DFT results

At the LDA level, AlAgTe$_2$ (space group I-42d, no. 122) (under uniaxial strain of -1.5% in the [100] direction) (remark: without LO-TO splitting) shows a highest phonon wavenumber at q = 0 (without LO–TO splitting) of 320 cm⁻¹.
At the PET-OMat-S+D3(BJ) (machine-learned potential) level, AlB$_5$N$_5$As (space group Cm, no. 8) (remark: without LO-TO splitting) shows a highest phonon wavenumber at q = 0 (without LO–TO splitting) of 1409 cm⁻¹.